Simulation summary

monoclinic InAl5P2As4 (space group Cm), at the lattice parameters of InAl5P2Sb4 | HSE06 | calculated direct band gap: 1.297 eV